When La15Cu16O45(BO3) in Cm is calculated with r2SCAN+U, the mass density is 6.96 g/cm3 and the energy relative to competing phases is 60 meV atom⁻¹.
We ran r2SCAN on Hf4Zr16O37S in P1 and found that its mass density is 6.46 g/cm3, its energy relative to competing phases is 93 meV atom⁻¹ and its energy of cohesion is 7.44 eV atom⁻¹.
When Al2 Be1 Mg1 N6 Si2 in Pc is calculated with r2SCAN, the mass density is 3.21 g/cm3, the energy relative to competing phases is 45 meV atom⁻¹ and the energy of cohesion is 5.65 eV atom⁻¹.
We ran r2SCAN+U+rVV10 on TiO(NO3)2 (titanyl nitrate) in Imm2 and found that its mass density is 2.16 g/cm3.
We ran r2SCAN on HfGa2Al in I-4m2 and found that its mass density is 8.51 g/cm3, its energy relative to competing phases is -14 meV atom⁻¹, its energy of cohesion is 4.35 eV atom⁻¹ and its electronic DOS g(EF) is 0.25 per eV per atom.
When B6 Hf2 Rb1 in Pbcm is calculated with r2SCAN, the mass density is 5.83 g/cm3, the energy of cohesion is 6.16 eV atom⁻¹ and the electronic DOS g(EF) is 0.233 per eV per atom.
We ran r2SCAN+rVV10 on LiAl5Te8 in C2 and found that its mass density is 4.46 g/cm3, its energy relative to competing phases is 4 meV atom⁻¹ and its energy of cohesion is 3.49 eV atom⁻¹.
We ran r2SCAN on F24 K6 Rb8 Si4 Te3 in R-3m and found that its mass density is 3.08 g/cm3 and its energy of cohesion is 4.26 eV atom⁻¹.
When Ti5Os4 in R-3 is calculated with r2SCAN, the mass density is 12.46 g/cm3, the energy relative to competing phases is 7 meV atom⁻¹, the energy of cohesion is 6.93 eV atom⁻¹ and the electronic DOS g(EF) is 0.28 per eV per atom.
We ran r2SCAN+rVV10 on Pt2AsP3 in Pm and found that its mass density is 9.32 g/cm3, its energy of cohesion is 5.01 eV atom⁻¹ and its electronic DOS g(EF) is 0.018 per eV per atom.
We ran r2SCAN on Mg5 Pd4 Sb4 in P-43m and found that its mass density is 6.55 g/cm3, its energy relative to competing phases is 46 meV atom⁻¹, its energy of cohesion is 3.31 eV atom⁻¹ and its electronic DOS g(EF) is 0.24 per eV per atom.
We ran r2SCAN+rVV10 on Cs1 Pa1 Sb2 in P-3m1 and found that its mass density is 6.32 g/cm3, its energy relative to competing phases is 76 meV atom⁻¹ and its energy of cohesion is 3.87 eV atom⁻¹.
We ran r2SCAN on Co5Ru3Al2 in P4/mmm and found that its mass density is 8.83 g/cm3, its energy of cohesion is 5.21 eV atom⁻¹ and its electronic DOS g(EF) is 0.501 per eV per atom.
We ran r2SCAN on Ir3 O14 Sn4 in Cmmm and found that its mass density is 8.81 g/cm3, its energy relative to competing phases is 30 meV atom⁻¹, its energy of cohesion is 4.98 eV atom⁻¹ and its electronic DOS g(EF) is 0.22 per eV per atom.
When B1 Mo1 Sn1 in Cmcm is calculated with r2SCAN, the mass density is 8.18 g/cm3, the energy relative to competing phases is 228 meV atom⁻¹, the energy of cohesion is 5.15 eV atom⁻¹ and the electronic DOS g(EF) is 0.48 per eV per atom.
Experiment gives InBr (Cmcm) a density of 4.98 g/cm³. We ran r2SCAN+rVV10 on InBr (indium(I) bromide) in Cmcm and found that its mass density is 5.20 g/cm3, its energy relative to competing phases is -19 meV atom⁻¹ and its energy of cohesion is 2.81 eV atom⁻¹.
We ran r2SCAN on Au1 La1 Pt1 in Pmma and found that its mass density is 12.88 g/cm3, its energy relative to competing phases is 23 meV atom⁻¹, its energy of cohesion is 5.35 eV atom⁻¹ and its electronic DOS g(EF) is 0.40 per eV per atom.
We ran r2SCAN on YRu2 in P63/mmc and found that its mass density is 9.14 g/cm3, its energy relative to competing phases is -125 meV atom⁻¹, its energy of cohesion is 5.88 eV atom⁻¹ and its electronic DOS g(EF) is 1.03 per eV per atom.
We ran r2SCAN+rVV10 on Li4Ge in I4/m and found that its mass density is 2.14 g/cm3, its energy relative to competing phases is 12 meV atom⁻¹, its energy of cohesion is 2.43 eV atom⁻¹ and its electronic DOS g(EF) is 0.12 per eV per atom.
We ran r2SCAN on Au1 K1 La2 O5 in P4/mbm and found that its mass density is 6.88 g/cm3, its energy relative to competing phases is -7 meV atom⁻¹ and its energy of cohesion is 5.38 eV atom⁻¹.
When Hf1 K1 N2 O2 Zr2 in R3m is calculated with r2SCAN, the mass density is 7.33 g/cm3, the energy relative to competing phases is 92 meV atom⁻¹, the energy of cohesion is 6.54 eV atom⁻¹ and the electronic DOS g(EF) is 0.30 per eV per atom.
We ran r2SCAN on Ce1 K2 O10 Y2 Zr2 in I4/mmm and found that its mass density is 4.84 g/cm3, its energy relative to competing phases is 28 meV atom⁻¹ and its energy of cohesion is 6.56 eV atom⁻¹.
We ran r2SCAN on Al1 As4 Cu1 Si2 in Pmn21 and found that its mass density is 4.40 g/cm3, its energy relative to competing phases is 28 meV atom⁻¹ and its energy of cohesion is 3.75 eV atom⁻¹.
We ran r2SCAN on Ge23 Hf7 Nb42 in Pm and found that its mass density is 8.98 g/cm3, its energy relative to competing phases is 125 meV atom⁻¹, its energy of cohesion is 6.03 eV atom⁻¹ and its electronic DOS g(EF) is 0.72 per eV per atom.